- cubic CHf (Fm-3m), silver diffusion via vacancies, at a C lattice site with a paired C vacancy, rich limits bounded by the pure elements or by spontaneously forming vacancies, no competing compounds included: RPBE on r2SCAN geometries (remark: the same calculation in r2SCAN missed its lab check; diffusion in real samples may be far faster) Hf-rich activation energy for diffusion via equilibrium vacancies 3.41 eV, C-rich activation energy for diffusion via equilibrium vacancies 4.53 eV
- Ni2Al3 (P-3m1), Fe migration by the vacancy mechanism, on Ni's site, paired with a vacancy of Ni, rich limits set by the pure elements or spontaneous vacancies, ignoring other compounds: optB86b-vdW on r2SCAN geometries (remark: the same calculation in r2SCAN missed its lab check; the whole cell distorts, so it may depend on the cell's size; diffusion in real samples may be far faster) Ni-rich activation energy for diffusion via equilibrium vacancies 4.57 eV, Al-rich activation energy for diffusion via equilibrium vacancies 3.02 eV
- TiSi2 (Cmcm), Zr migration by the vacancy mechanism, on Ti's site, paired with a vacancy of Ti, axes a < c < b, rich limits set by the pure elements or spontaneous vacancies, ignoring other compounds: optB86b-vdW on r2SCAN geometries (remark: the same calculation in r2SCAN missed its lab check; an upper bound; diffusion in real samples may be far faster) Ti-rich activation energy for diffusion via equilibrium vacancies 8.09 eV, Si-rich activation energy for diffusion via equilibrium vacancies 6.39 eV
- Ru2Al3 (I4/mmm), Os migration by the vacancy mechanism, on Ru's site, paired with a vacancy of Ru, rich limits set by the pure elements or spontaneous vacancies, ignoring other compounds: PBEsol on r2SCAN geometries (remark: the same calculation in r2SCAN missed its lab check; an upper bound; diffusion in real samples may be far faster) Ru-rich activation energy for diffusion via equilibrium vacancies 5.48 eV, Al-rich activation energy for diffusion via equilibrium vacancies 3.80 eV
- cubic Al (Fm-3m), potassium diffusion via vacancies, on the Al sublattice, in a pair with one Al vacancy: PBEsol on r2SCAN geometries (remark: the same calculation in r2SCAN missed its lab check on differences between solutes) intrinsic diffusion activation energy (equilibrium vacancies) 0.82 eV, activation energy of diffusion at a fixed vacancy concentration 0.13 eV
- Ti2AlC (P63/mmc), Fe migration by the vacancy mechanism, on Al's site, paired with a vacancy of Al: RPBE on r2SCAN geometries (remark: the same calculation in r2SCAN missed its lab check; diffusion in real samples may be far faster) activation energy of diffusion with equilibrium vacancies, referenced to bulk Al 3.44 eV
- hexagonal AlCV2 (P63/mmc), beryllium diffusion via vacancies, on the Al sublattice, in a pair with one Al vacancy: optB86b-vdW on r2SCAN geometries (remark: the same calculation in r2SCAN missed its lab check; diffusion in real samples may be far faster) activation energy of diffusion with equilibrium vacancies, referenced to bulk Al 3.73 eV
- RuTi (Pm-3m), Na migration by the vacancy mechanism, on Ru's site, paired with a vacancy of Ru, rich limits set by the pure elements or spontaneous vacancies, ignoring other compounds: r²SCAN (remark: this method missed its lab check; an upper bound; diffusion in real samples may be far faster) Ru-rich activation energy for diffusion via equilibrium vacancies 6.93 eV, Ti-rich activation energy for diffusion via equilibrium vacancies 5.24 eV
- W (Pm-3n), Ir migration by the vacancy mechanism, on W's site, paired with a vacancy of W: RPBE on r2SCAN geometries (remark: the same calculation in r2SCAN missed its lab check on differences between solutes) intrinsic diffusion activation energy (equilibrium vacancies) 6.49 eV, activation energy of diffusion at a fixed vacancy concentration 3.02 eV